Within r2SCAN with the RPA's correction, the neutral nitrogen vacancy in GaTi₂N MAX phase is found to have a RPA-corrected E_f(V_N) of 4.61 eV. Within r2SCAN with the RPA's correction, a neutral N vacancy in ThTaN3 (Pnma) is found to have a RPA-corrected E_f(V_N) of 2.88 eV. Within r2SCAN with the RPA's correction, the neutral nitrogen vacancy in lutetium zirconium nitride (LuZrN₂) (R3̄m) is found to have a RPA-corrected E_f(V_N) of 4.11 eV.